DFT (r2SCAN) gives Mo6TiV12 in P-1, #2 a volume of 14 Å³ per atom.